WTa (space group #40) | GGA-PBE | density of states within about 0.4 eV of the Fermi level: 0.881 states/eV per atom
alpha-PbF2 (space group #62) | GGA-PBE | computed band gap: 4.24 eV [experiment: PbF2 (cubic, Fm-3m): band gap 5.0 eV]
Ge2Sb2Te5 (space group #2) | GGA-PBEsol | lattice constant a: 5.993 Å | lattice constant b: 7.276 Å | lattice constant c: 7.340 Å | density: 6.400 g/cm³ | mean distance to the nearest neighbour: 2.874 Å | shortest distance between two atoms: 2.834 Å [experiment: Ge2Sb2Te5 (trigonal, P-3m1): density 6.35 g/cm³ (single crystal, X-ray density)]
Na4AgCl3Br2 (space group #71) | PET-MAD-S 1.6 (machine-learned potential) | formation energy: -1.73 eV/atom
Ge2HfSiN4O2 (space group #1) | HSE | computed band gap: 4.62 eV
Ta2CuS4 (space group #156), Br dopant on a S site (Br_S) (site 3 of 4), 1 out of 16 | PBE+D3(BJ) (remark: doubtful) | density of states within about 0.4 eV of the Fermi level: 0.273 states/eV per atom
Pd2Co3NiO6 (space group #12), (100) surface, t_film = 21.4 Å | GGA-PBE | work function: 5.02 eV
SnPtS2Se2 (space group #12) | PBE+D3(BJ) | lattice constant a: 12.89 Å | lattice constant b: 3.685 Å | lattice constant c: 6.386 Å | density: 6.590 g/cm³ | mean distance to the nearest neighbour: 2.485 Å | β of the conventional cell: 117.1 °
2H-AlP, (11-20) surface, t_film = 5.8 Å | HSE06@PBE | computed smallest direct gap: 2.284 eV [experiment: bulk AlP (zincblende, F-43m): smallest direct gap 3.62 eV (298 K)]
FeCoNi (space group #107), (100) surface, t_film = 5.0 Å | LDA | work function: 4.44 eV
Hf2CN (space group #59) | GGA-PBE | lattice constant a: 3.252 Å | lattice constant b: 4.582 Å | lattice constant c: 6.511 Å | density: 13.11 g/cm³ | mean distance to the nearest neighbour: 2.275 Å | shortest distance between two atoms: 2.259 Å
CsAuI2Cl (space group #139) | r²SCAN (remark: doubtful: it includes the strain energy of another functional's geometry) | formation energy: -1.07 eV/atom